Simulation summary

compound & system & method & remark & result \\
\hline
clean surface of InGaZnO₄ in the amorphous phase & C atom (bonded to 3 H and In; C-In 2.18 Å) of intact adsorbed (3-dimethylaminopropyl)dimethylindium, adsorption density 0.86 nm⁻² & r2SCAN on r2SCAN+rVV10 geometries & one small patch, and a learned potential made the glass; partly dissociated, with a bond stretched by over 18%; at best metastable, as a reacted form is lower & ground-state Bader charge of C -0.36 e; Bader charge on C in the core-hole state, including the charge of the hole -1.21 e; number of electrons gained by the adsorbate on core-hole formation from Bader analysis, which overestimates the charge transfer 0.13 \\
amorphous Ga₂O₃ & O atom (of a hydroxyl; neighbours Ga at 1.89 Å (which has 4 O), Ga at 1.99 Å (5 O); H at 0.985 Å; 0.98 Å from the defect) at interstitial H (charge +1; as a hydroxyl; nearest metals Ga at 2.4 Å, Ga at 2.5 Å, Ga at 2.8 Å, Ga at 3.3 Å and Ga at 3.3 Å) & LAK with a full core hole on r2SCAN geometries & such values missed their lab check; a learned potential made the glass; includes a lasting rearrangement of the glass & E_onset(with defect) − E_onset(without defect) for the same atom's O K-edge absorption 1.95 eV; O K-edge XAS spectral centroid relative to that of the same atom in the absence of the defect 0.85 eV \\